First-principles data

SO2 [Aea2, no. 41], uniaxial strain ε = -0.8% along [100] by PET-OMat-S+D3(BJ) (machine-learned potential) → energy relative to the unstrained structure 0.047 meV per atom, applied uniaxial stress (σ > 0 for tension) -0.106 GPa
Sn3HfS3Se5 [P3m1, no. 156] by DFT-HSE06 → threshold energy for strong absorption (10 per micrometer) 2.392 eV, power reflection coefficient at 589 nm 30.38 %, real refractive index (589 nm) 3.451, extinction coefficient κ (λ = 589 nm) 0.133, real refractive index (193 nm) 2.490, extinction coefficient κ (λ = 193 nm) 2.283